Calculated properties

| Formula | System | Method | Remark | Initial-state Zn 1s binding-energy shift (relative to its element's mean in the defect-free film) [eV] |
|---|---|---|---|---|
| underdense amorphous InGaZnO4 of density 5.24 g/cm³ | Zn atom (neighbours O at 1.85, 1.90, 2.06 and 2.10 Å; nearest metal Zn at 2.93 Å), undefected host, quenched structure no. 4 | DFT-r2SCAN | not checked against measurements; a learned potential made the glass | -0.08 |